## WC-type niobium nitride, dilute solid solution of selenium
r2SCAN meta-GGA results
solution energy of Se on the N site: 2.47 eV
enthalpy of solution of Se substituting for N at the solubility limit: 3.90 eV
relaxation volume of Se on the N site: 13.9 Å3

## NaCl-type manganese mononitride, dilute solid solution of selenium
r2SCAN meta-GGA results
solution energy of Se on the N site: 2.56 eV
enthalpy of solution of Se substituting for N at the solubility limit: 3.87 eV
relaxation volume of Se on the N site: 17.5 Å3